Simulation summary

* Ru substituting for Al at the Σ3 (111)[11̄0] symmetric tilt grain boundary in NiAl with the CsCl structure, areal solute density 1/0.57 nm⁻²: GGA-PBEsol (remark: not checked against measurements) segregation energy at the most stable site, relative to a substitutional site in bulk NiAl (negative = favorable segregation) -0.54 eV